DFT results

- low-density amorphous InGaZnO$_{4}$ (5.24 g/cm³), In atom (bonded to 5 O; to 4 O without the defect; 2.82 Å from the defect) at an O vacancy holding one H (charge +1; as H on metal; the missing O was bonded to 2 In and 2 Zn; nearest metals Zn at 1.7 Å, In at 2.3 Å, Zn at 2.4 Å, In at 2.8 Å and Zn at 4.3 Å): r²SCAN (remark: not checked against measurements; a learned potential made the glass; includes a lasting rearrangement of the glass; without the cell's charged background, about 0.2 eV higher per unit of positive charge; with the core hole its sign may differ) initial-state In 1s core-level binding energy shift relative to the In average in the defect-free film 0.20 eV, initial-state contribution to the In 1s binding energy shift, referenced to the same atom with no defect present -0.92 eV